Computed values

vacuum-separated Hf₀.₅Zr₀.₅O₂ (110) slab containing 6 cation planes and constructed from the tetragonal structure (space group P42/nmc), indexing cell 3.6 × 3.6 × 5.2 Å, alternate-plane Hf/Zr order, substitution per face: 1 NH for O per 26 Å² / r2SCAN+rVV10 (remark: not checked against measurements; it may have no barrier to the lower form; sensitive to the arrangement of H; only metastable) / magnitude of the difference between its faces' vacuum levels: 0.01 eV / change in ionisation energy from the bare film (from the bulk band edge, mean of both faces): -1.15 eV
free-standing ZrO₂ slab (parent phase: monoclinic P21/c, orientation: (110), cation layers: 8), 3 HCl(ads) per side per cell, cell area 39 Å² / PBEsol on r2SCAN+rVV10 geometries (remark: not checked against measurements; sensitive to the arrangement of H) / magnitude of the difference between its faces' vacuum levels: 0.00 eV